Formula  Symmetry  Method  Result
K₄Bi₂O₅  P1̄  r²SCAN  elastic stiffness C24 6.9 GPa; elastic stiffness C25 2.6 GPa; elastic stiffness C26 0.7 GPa; elastic stiffness C34 5.4 GPa; elastic stiffness C35 3.3 GPa; elastic stiffness C36 -0.3 GPa
CuMgP₂O₇  P1̄  r2SCAN+U  minimum P–O interatomic distance 1.50 Å; minimum Cu–O interatomic distance 1.94 Å; minimum Mg–O interatomic distance 2.02 Å